| crystal | space group | system | theory | remark | result |
|---|---|---|---|---|---|
| alpha-Ga2O3 | R-3c | Cl on O's site, charge +1, no free-carrier scattering, averaged over directions | r2SCAN + T-matrix and Boltzmann transport | this method missed its lab check on dopants that give free carriers; the defect's scattering is probably a little low | threshold defect concentration (lowering the lattice thermal conductivity at 300 K by 10%) 1.1e+20 cm⁻³ |
| 2H-aluminum nitride | - | arsenic substituting for aluminum (As(Al)), q = -1, S = 1/2, no electron-phonon scattering, orientational average | PBEsol (partly with r2SCAN force constants) + T-matrix and Boltzmann transport | the same calculation in r2SCAN missed its lab check on dopants that give free carriers; the defect's scattering is probably a little low; leaves out scattering by the defect's spin or reorientation; from a small supercell, whose images affect the defect strongly | threshold defect concentration (lowering the lattice thermal conductivity at 300 K by 10%) 1.9e+18 cm⁻³; threshold defect concentration (lowering the lattice thermal conductivity at 300 K by 50%) 3e+19 cm⁻³ |
| beta-silicon carbide | - | fluorine substituting for carbon (F(C)), q = +2, S = 1/2, no scattering by free electrons or holes | PBEsol (partly with r2SCAN force constants) + T-matrix and Boltzmann transport | the same calculation in r2SCAN missed its lab check on dopants that give free carriers; the defect's scattering is probably a little low; leaves out scattering by the defect's spin or reorientation; may not be converged in the phonon mesh; from a small supercell, whose images affect the defect strongly; rough, as an atom is too loosely held to be harmonic | threshold defect concentration (lowering the lattice thermal conductivity at 300 K by 10%) 3.6e+18 cm⁻³; threshold defect concentration (lowering the lattice thermal conductivity at 300 K by 50%) 5.3e+19 cm⁻³ |
| cubic ZnTe (zinc telluride) | No. 216 | silicon substituting for tellurium (Si(Te)), q = -2, no scattering by free electrons or holes | PBEsol (partly with r2SCAN force constants) + T-matrix and Boltzmann transport | the same calculation in r2SCAN missed its lab check on dopants that give free carriers; the defect's scattering is probably a little low; the change in the bonds probably reaches beyond the atoms calculated | threshold defect concentration (lowering the lattice thermal conductivity at 300 K by 10%) 2.7e+19 cm⁻³; threshold defect concentration (lowering the lattice thermal conductivity at 300 K by 50%) 3.3e+20 cm⁻³ |